Calculated properties

We ran r2SCAN+rVV10 on a surface Ru atom (bonded to 6 Al and 4 Ru, and to N of the adsorbate; level with the adsorbate-free surface's top heavy atom; one of 2 alike) beside reacted NF3 (split into N (on Al and Ru) and 3 × F (on Al and Ru)) on bare RuAl(110) (coverage 1.00 per nm²) (remark: other products may be lower) and found that its distance from Ru to its nearest bonded Al neighbour is 2.52 angstrom, its maximum bond distance r_max(Ru–Al) is 2.70 angstrom, its shortest Ru–Ru bond length is 2.82 angstrom, its largest bonded Ru–Ru distance is 3.13 angstrom and its Ru–N bond length to the adsorbate is 1.85 angstrom.